Simulation summary

With PBE+D3(BJ), we obtain for a neutral indium monovacancy (VIn) in ordered In0.5Al0.5N [R-3m, #166] (under -0.5% of biaxial strain in the (0001) plane (on the ordered crystal's own axes), 28-atom cell) (remark: doubtful: the moment doesn't fit the electron count, so bands are partly filled on this k-mesh) a cell spin magnetic moment of 0.665 μB and a max. atomic spin moment ms of 0.044 μB.
Calculations on the (0 1 0) ordered In0.5Ga0.5N surface [Pmc21, #26] (11.8 Å film) with PBE yield a nearest-neighbor distance averaged over all atoms of 2.003 Å, a separation of the film's two opposite outermost atomic planes of 9.689 Å and a shortest interatomic distance of 1.955 Å.
Calculations on a neutral Co vacancy (site 1 of 3) in CoNiAl2 [Imm2] (24-atom cell, from the pure elements) with PBE yield a defect formation energy of 0.75 eV.
With SevenNet-l3i5 (machine-learned potential), we obtain for HfZrO4 [P21/m] an E_form of -3.40 eV per atom.
Calculations on neutral antisite zirconium on the iodine sublattice (ZrI) in a sheet of I1 P1 Zr1 (36-atom cell) with PBE0@PBE (remark: doubtful) yield a CBM depth below vacuum of 4.11 eV.
Calculations on the (0 1 0) Al2 As2 Ga1 P1 surface [Imm2, #44] (18.0 Å film) with PBE yield an ionization potential of 5.25 eV.
With PBEsol, we obtain for a neutral zinc monovacancy (VZn) in Cd1 Mg2 O4 Zn1 [P3m1, #156] (32-atom cell, from the pure elements) a defect formation energy of 5.79 eV.
Calculations on bismuth replacing tellurium (BiTe) in ordered PbS0.5Te0.5 [R-3m, #166] (1 in 7) with HSE06 yield a calculated largest energy gap near the Fermi level of 0.433 eV and a calculated highest occupied to lowest unoccupied eigenvalue gap of 0.128 eV.